Computed values

Ru2LaRbO6 [P4/mmm]
functional: GGA-PBE
heat of formation: -1.7 eV per atom

Sr2YV3O8 [P4/mmm]
functional: PBE+U
heat of formation: -3.0 eV per atom

Ga2NP [P3m1]
functional: SCAN
heat of formation: -0.2 eV per atom

Pt2TaSi3 [Pmc21]
functional: PET-OMat-S (machine-learned potential)
heat of formation: -0.6 eV per atom

SnGe4SiN8 [R3m]
functional: GGA-PBE
heat of formation: -0.2 eV per atom

CaBaGe2O6 [P4/mmm]
functional: MACE-MPA-0 (machine-learned potential)
heat of formation: -2.3 eV per atom

WTiSi2 [Pm]
functional: GGA-PBE
remark: doubtful: it includes the strain energy of another functional's geometry
heat of formation: -0.4 eV per atom

Sn3SiO8 [Pmmm], Pmmm-ordered, unlike-pair fraction 0%
functional: GGA-PBE
heat of formation: -1.7 eV per atom

CrAsO4 [Cmcm]
functional: r²SCAN
remark: not the ground state
heat of formation: -1.8 eV per atom
measured: CrAsO4 (phase not stated): formation enthalpy = -1062.1 kJ/mol (298.15 K)

HgPb4S5 [I-4m2]
functional: TPSS
heat of formation: -0.3 eV per atom

GaB3N2Sb2 [Pmm2]
functional: MACE-MPA-0 (machine-learned potential)
remark: doubtful: it includes the strain energy of another functional's geometry
heat of formation: 0.4 eV per atom

PbCuO2, two-dimensional structure
functional: LDA
heat of formation: -0.8 eV per atom

MgCuO2 [P4/mmm]
functional: GGA-PBE
heat of formation: -1.6 eV per atom

AgCsCl2 [P-3m1]
functional: r²SCAN
heat of formation: -1.3 eV per atom

Li3AsO4 [I4/mmm]
functional: SevenNet-0 (machine-learned potential)
heat of formation: -1.7 eV per atom
measured: Li3AsO4 (orthorhombic, Pmn21): formation enthalpy = -2.1032 eV/atom (298 K)

Co3Nb2Ta [P4/mmm], ferromagnetic
functional: r²SCAN
remark: doubtful: it includes the strain energy of another functional's geometry
heat of formation: -0.1 eV per atom

As2O5 [Fdd2]
functional: GGA-PBE
remark: doubtful: it includes the strain energy of another functional's geometry
heat of formation: -0.9 eV per atom
measured: As2O5 (P212121): formation enthalpy = -921 kJ/mol (298 K)

Hf2PbSrO6 [P4/mmm]
functional: LDA
heat of formation: -3.3 eV per atom

GeF2 [P42/mnm]
functional: rev-vdW-DF2
heat of formation: -2.0 eV per atom
measured: GeF2 (P212121): formation enthalpy = -157.3 kcal/mol, or -2.274 eV/atom (single crystal, 298 K, fluorine bomb calorimetry)

Al3PAsSb [P3m1]
functional: GGA-PBE
remark: doubtful: it includes the strain energy of another functional's geometry
heat of formation: -0.4 eV per atom

TiCoSi [Pnma]
functional: LAK
remark: doubtful: it includes the strain energy of another functional's geometry
heat of formation: -0.6 eV per atom

ZnCd3SeTe3 [R3m]
functional: r²SCAN
heat of formation: -0.6 eV per atom

Li2AuAsSe4 [P-42m]
functional: GGA-PBEsol
heat of formation: -0.4 eV per atom

AlRuLa2O6 [Fm-3m]
functional: AM05
remark: doubtful: it includes the strain energy of another functional's geometry
heat of formation: -2.6 eV per atom